Computed values

A calcium dopant on a hafnium site in monoclinic HfO₂ in P2₁/c was studied in HSE06 (remark: a charge may not be stable; a further charge may be stable), where its highest thermodynamically stable charge state equals 1 e.

A sodium interstitial defect in rock-salt PbSe in Fm-3m was studied in DD-RSH-CAM (remark: a lower state may be missing; this method missed its lab check), where its highest thermodynamically stable charge state equals 1 e and its lowest thermodynamically stable charge state equals 0.00 e.

A silicon dopant on an oxygen site in cubic Sc₂O₃ in Ia-3 was studied in r2SCAN with HSE06 band edges (remark: a further charge may be stable), where its highest thermodynamically stable charge state equals 6 e and its lowest thermodynamically stable charge state equals -2 e.

A boron interstitial defect in ordered Ga₀.₂₅Al₀.₇₅P in P-43m (chemically ordered alloy) was studied in r2SCAN with HSE06 band edges (remark: a lower state may be missing), where its highest thermodynamically stable charge state equals 3 e and its lowest thermodynamically stable charge state equals -1 e.

Within r2SCAN with HSE06 band edges, a gold dopant on an indium site in ordered In₀.₁₂₅Al₀.₈₇₅N in Cm (chemically ordered alloy) (remark: a charge may not be stable) is found to have a highest thermodynamically stable charge state of 2 e.

A magnesium dopant on a gallium site in ordered Ga₀.₇₅Al₀.₂₅P in P-43m (chemically ordered alloy) was studied in HSE06 (remark: not checked against measurements), where its highest thermodynamically stable charge state equals 0.00 e and its lowest thermodynamically stable charge state equals -1 e.

Within DD-RSH-CAM, a gadolinium dopant on a cadmium site in wurtzite CdS in P6₃mc (remark: this method missed its lab check) is found to have a highest thermodynamically stable charge state of 1 e and a lowest thermodynamically stable charge state of 0.00 e.

Within r2SCAN+rVV10 with HSE06 band edges, a gold interstitial defect in rhombohedral Bi₂Te₃ (remark: a charge may not be stable; a lower state may be missing; a further charge may be stable; this method missed its lab check) is found to have a highest thermodynamically stable charge state of 1 e and a lowest thermodynamically stable charge state of -1 e.

Within DD-RSH-CAM, a lithium interstitial defect in ordered GeSe₀.₂₅S₀.₇₅ in P-1 (chemically ordered alloy) (remark: a lower state may be missing; this method missed its lab check) is found to have a highest thermodynamically stable charge state of 1 e and a lowest thermodynamically stable charge state of 0.00 e.

Within DD-RSH-CAM, Nb on Al's site in In3AlAs4 in P-43m (an ordered alloy) (remark: a charge may not be stable) is found to have a highest thermodynamically stable charge state of 2 e.

Within r2SCAN with HSE06 band edges, a manganese interstitial defect in CuAu-ordered Ga₀.₅Al₀.₅As in P-4m2 (chemically ordered alloy) (remark: a lower state may be missing) is found to have a highest thermodynamically stable charge state of 2 e and a lowest thermodynamically stable charge state of 0.00 e.

Sr on Ti's site in tetragonal BaTiO3 in P4mm was studied in DD-RSH-CAM (remark: the perfect host is probably unstable at 0 K; a further charge may be stable), where its highest thermodynamically stable charge state equals 0.00 e and its lowest thermodynamically stable charge state equals -2 e.